Computed values

Calculations on a missing Cd atom (v$_{\mathrm{Cd}}$) in zinc blende cadmium(II) telluride (ground-state structure at each charge state q) with DD-r²SCAN (remark: not checked against measurements) yield an elastic dipole P at charge -2, Fermi level at the valence band maximum, with P$_{ij}$ = P δ$_{ij}$ (positive for expansion of the host) of -7.7 eV.
With DD-r²SCAN, we obtain for a Ta-for-In substitution (Ta$_{\mathrm{In}}$) in cubic indium monophosphide in F$\bar{4}$3m, No. 216 (ground-state structure at each charge state q) an elastic dipole P at charge +2, Fermi level at the valence band maximum, with P$_{ij}$ = P δ$_{ij}$ (positive for expansion of the host) of 0.3 eV.
Calculations on a substitutional Li impurity (Li$_{\mathrm{Nb}}$) in Nb (columbium) in Im$\bar{3}$m, No. 229 with RPBE (remark: the same calculation in PBEsol missed its lab check) yield a principal value of the isotropic elastic dipole tensor, P (positive = expansive) of -2.5 eV.